Computed values

formula & symmetry & method & direction-averaged hole mass [mₑ] \\
\hline
CdIn$_2$Se$_4$ & No. 121 & r²SCAN+rVV10, averaged at 300 K & 0.65 \\
otavite (CCdO$_3$) & No. 167 & r²SCAN, averaged at 300 K & 1.83 \\